## Mn + Sn system (two neutral atoms in free space), lowest electronic state found, head-on collision, vs. center-of-mass energy
scalar-relativistic r²SCAN results
remark: not checked against measurements
apsis of the collision at 1 eV: 1.953 angstrom
apsis of the collision at 3 eV: 1.845 angstrom
apsis of the collision at 10 eV: 1.638 angstrom
apsis of the collision at 30 eV: 1.396 angstrom
apsis of the collision at 100 eV: 1.111 angstrom
apsis of the collision at 300 eV: 0.850 angstrom

## Al + Ar system (two neutral atoms in free space), lowest electronic state found, head-on collision, vs. center-of-mass energy
scalar-relativistic CCSD(T) results
remark: not checked against measurements
apsis of the collision at 1000 eV: 0.4202 angstrom

## an isolated pair of neutral Ru and Ag atoms, lowest electronic state found, head-on collision, by centre-of-mass energy
scalar-relativistic CCSD(T) results
remark: not checked against measurements; less sure, as one determinant describes the pair poorly
apsis of the collision at 3000 eV: 0.4984 angstrom

## an isolated pair of neutral Li and Be atoms, lowest electronic state found, head-on collision, by centre-of-mass energy
scalar-relativistic LDA results
remark: not checked against measurements
apsis of the collision at 1 eV: 1.658 angstrom
apsis of the collision at 3 eV: 1.383 angstrom
apsis of the collision at 10 eV: 0.926 angstrom
apsis of the collision at 30 eV: 0.619 angstrom
apsis of the collision at 100 eV: 0.3962 angstrom
apsis of the collision at 300 eV: 0.2303 angstrom

## Al + In system (two neutral atoms in free space), lowest electronic state found, head-on collision, vs. center-of-mass energy
scalar-relativistic CCSD(T) results
remark: not checked against measurements
apsis of the collision at 1 eV: 1.999 angstrom
apsis of the collision at 3 eV: 1.847 angstrom
apsis of the collision at 10 eV: 1.587 angstrom
apsis of the collision at 30 eV: 1.302 angstrom
apsis of the collision at 100 eV: 1.015 angstrom
apsis of the collision at 300 eV: 0.781 angstrom

## Co + Bi system (two neutral atoms in free space), lowest electronic state found, head-on collision, vs. center-of-mass energy
scalar-relativistic r²SCAN results
remark: not checked against measurements; r2SCAN's free Co atom has a configuration that isn't the lowest in CCSD(T); lacks spin-orbit coupling, which matters here
apsis of the collision at 1 eV: 1.922 angstrom
apsis of the collision at 3 eV: 1.826 angstrom
apsis of the collision at 10 eV: 1.644 angstrom
apsis of the collision at 30 eV: 1.420 angstrom
apsis of the collision at 100 eV: 1.148 angstrom
apsis of the collision at 300 eV: 0.905 angstrom

## Ga + Rh system (two neutral atoms in free space), lowest electronic state found, head-on collision, vs. center-of-mass energy
scalar-relativistic MP2 results
remark: not checked against measurements; far from CCSD(T), as second order isn't enough
apsis of the collision at 1 eV: 1.677 angstrom
apsis of the collision at 3 eV: 1.622 angstrom
apsis of the collision at 10 eV: 1.496 angstrom

## Mo + Hg system (two neutral atoms in free space), lowest electronic state found, head-on collision, vs. center-of-mass energy
scalar-relativistic r²SCAN results
remark: not checked against measurements
apsis of the collision at 1000 eV: 0.738 angstrom
apsis of the collision at 3000 eV: 0.539 angstrom

## Pd + Sn system (two neutral atoms in free space), lowest electronic state found, head-on collision, vs. center-of-mass energy
scalar-relativistic LDA results
remark: not checked against measurements
apsis of the collision at 1 eV: 1.849 angstrom
apsis of the collision at 3 eV: 1.787 angstrom
apsis of the collision at 10 eV: 1.652 angstrom
apsis of the collision at 30 eV: 1.465 angstrom
apsis of the collision at 100 eV: 1.212 angstrom
apsis of the collision at 300 eV: 0.961 angstrom

## Xe + Tl system (two neutral atoms in free space), lowest electronic state found, head-on collision, vs. center-of-mass energy
scalar-relativistic r²SCAN results
remark: not checked against measurements
apsis of the collision at 300 eV: 1.055 angstrom
apsis of the collision at 1000 eV: 0.789 angstrom
apsis of the collision at 3000 eV: 0.578 angstrom

## an isolated pair of neutral Ca and Te atoms, lowest electronic state found, head-on collision, by centre-of-mass energy
scalar-relativistic PBE0 results
remark: not checked against measurements
apsis of the collision at 1 eV: 2.051 angstrom
apsis of the collision at 3 eV: 1.955 angstrom
apsis of the collision at 10 eV: 1.750 angstrom
apsis of the collision at 30 eV: 1.473 angstrom
apsis of the collision at 100 eV: 1.154 angstrom
apsis of the collision at 300 eV: 0.863 angstrom

## Ne + Fe system (two neutral atoms in free space), lowest electronic state found, head-on collision, vs. center-of-mass energy
scalar-relativistic LDA results
remark: not checked against measurements
apsis of the collision at 1000 eV: 0.4033 angstrom
apsis of the collision at 3000 eV: 0.2572 angstrom

## Cs + Pt system (two neutral atoms in free space), lowest electronic state found, head-on collision, vs. center-of-mass energy
scalar-relativistic MP2 results
remark: not checked against measurements
apsis of the collision at 300 eV: 1.032 angstrom
apsis of the collision at 3000 eV: 0.571 angstrom

## Sn + Xe system (two neutral atoms in free space), lowest electronic state found, head-on collision, vs. center-of-mass energy
scalar-relativistic ωB97M-V results
remark: not checked against measurements
apsis of the collision at 1000 eV: 0.743 angstrom
apsis of the collision at 3000 eV: 0.533 angstrom

## C + Tc system (two neutral atoms in free space), lowest electronic state found, head-on collision, vs. center-of-mass energy
scalar-relativistic PBE0 results
remark: not checked against measurements
apsis of the collision at 1 eV: 1.247 angstrom
apsis of the collision at 3 eV: 1.212 angstrom
apsis of the collision at 10 eV: 1.123 angstrom
apsis of the collision at 30 eV: 0.988 angstrom
apsis of the collision at 100 eV: 0.800 angstrom
apsis of the collision at 300 eV: 0.605 angstrom

## Kr + Mo system (two neutral atoms in free space), lowest electronic state found, head-on collision, vs. center-of-mass energy
scalar-relativistic Hartree-Fock results
remark: not checked against measurements
apsis of the collision at 1 eV: 2.595 angstrom
apsis of the collision at 3 eV: 2.203 angstrom
apsis of the collision at 10 eV: 1.836 angstrom
apsis of the collision at 30 eV: 1.505 angstrom
apsis of the collision at 100 eV: 1.178 angstrom
apsis of the collision at 300 eV: 0.905 angstrom

## an isolated pair of neutral N and Se atoms, lowest electronic state found, head-on collision, by centre-of-mass energy
scalar-relativistic MP2 results
remark: not checked against measurements
apsis of the collision at 1 eV: 1.308 angstrom
apsis of the collision at 3 eV: 1.264 angstrom
apsis of the collision at 10 eV: 1.165 angstrom
apsis of the collision at 30 eV: 1.020 angstrom
apsis of the collision at 100 eV: 0.812 angstrom
apsis of the collision at 1000 eV: 0.3934 angstrom

## Mg + As system (two neutral atoms in free space), lowest electronic state found, head-on collision, vs. center-of-mass energy
scalar-relativistic Hartree-Fock results
remark: not checked against measurements
apsis of the collision at 1000 eV: 0.4622 angstrom
apsis of the collision at 3000 eV: 0.3056 angstrom

## Cr + Rb system (two neutral atoms in free space), lowest electronic state found, head-on collision, vs. center-of-mass energy
scalar-relativistic MP2 results
remark: not checked against measurements
apsis of the collision at 3 eV: 1.992 angstrom
apsis of the collision at 10 eV: 1.638 angstrom
apsis of the collision at 30 eV: 1.339 angstrom
apsis of the collision at 300 eV: 0.807 angstrom
apsis of the collision at 1000 eV: 0.570 angstrom
apsis of the collision at 3000 eV: 0.393 angstrom

## Ti + Pb system (two neutral atoms in free space), lowest electronic state found, head-on collision, vs. center-of-mass energy
scalar-relativistic CCSD(T) results
remark: not checked against measurements
apsis of the collision at 300 eV: 0.895 angstrom
apsis of the collision at 1000 eV: 0.652 angstrom
apsis of the collision at 3000 eV: 0.464 angstrom

## Ar + Zn system (two neutral atoms in free space), lowest electronic state found, head-on collision, vs. center-of-mass energy
scalar-relativistic LDA results
remark: not checked against measurements
apsis of the collision at 1000 eV: 0.506 angstrom
apsis of the collision at 3000 eV: 0.3364 angstrom

## Ti + Rh system (two neutral atoms in free space), lowest electronic state found, head-on collision, vs. center-of-mass energy
scalar-relativistic ωB97M-V results
remark: not checked against measurements
apsis of the collision at 1000 eV: 0.591 angstrom
apsis of the collision at 3000 eV: 0.407 angstrom

## an isolated pair of neutral Cl and Ti atoms, lowest electronic state found, head-on collision, by centre-of-mass energy
scalar-relativistic ωB97M-V results
remark: not checked against measurements
apsis of the collision at 1000 eV: 0.466 angstrom
apsis of the collision at 3000 eV: 0.3046 angstrom

## an isolated pair of neutral Tc and Hg atoms, lowest electronic state found, head-on collision, by centre-of-mass energy
scalar-relativistic Hartree-Fock results
remark: not checked against measurements
apsis of the collision at 3 eV: 2.240 angstrom
apsis of the collision at 10 eV: 1.886 angstrom
apsis of the collision at 30 eV: 1.580 angstrom
apsis of the collision at 100 eV: 1.240 angstrom
apsis of the collision at 300 eV: 0.983 angstrom
apsis of the collision at 1000 eV: 0.742 angstrom